Computed values

When O on the N site (site 1 of 5) in C3Hf7N5Zr (P3m1) (5% O doping) is calculated with r²SCAN, the lattice parameter a is 3.182 Å, the c-axis lattice parameter is 21.97 Å, the average distance from the dopant site to its 6 nearest neighbors is 2.354 Å and the relative change in volume per atom is 0.080 %.

We ran PBEsol on a (110)-oriented surface of CsCl-type CdLu (Pm-3m) (film thickness 15.3 Å) and found that its calculated energy band gap is 0.00 eV.

We ran PBEsol on Rb substituting for Ba in BaSrHfZrO6 (P21) (1 in 4) and found that its lattice parameter a is 5.855 Å, its lattice parameter b is 5.845 Å, its c-axis lattice parameter is 8.237 Å, its average distance from the dopant site to its 12 nearest neighbors is 3.027 Å and its relative change in volume per atom is 0.350 %.

When the (11-20) surface of KPtF6 (R-3m) (3.8 Å film) is calculated with SOGGA, the work function φ is 7.86 eV.

When O12TeW3 (R-3) is calculated with r²SCAN (remark: doubtful: two programs disagree under PBEsol), the average volume per atom is 12.6 Å3/atom.

When V2FeNiSn2 intermetallic (I-42d) is calculated with PBEsol, the bulk elastic modulus is 160 GPa.

When a (11-20) film of Fe6Co (about 10 Å thick ({321} on the underlying cubic axes), with Mn for the outermost Fe) is calculated with LDA, the DOS within ~0.2 eV of E_F is 1.196 states/eV per atom, the spin polarization near the Fermi level is 8.70 % and the maximum atom-resolved spin moment is 3.109 μB.

We ran PBEsol on I2PSbSr4 (P2/m) and found that its hole effective mass m_h* harmonically averaged over directions is 0.509 mₑ, its G_H is 16.63 GPa, its isotropic Young's modulus in the Voigt–Reuss–Hill (VRH) scheme is 41.57 GPa, its ν_H is 0.250, its isotropic aggregate V_P is 3.380 km/s and its transverse elastic wave velocity in the polycrystal is 1.951 km/s.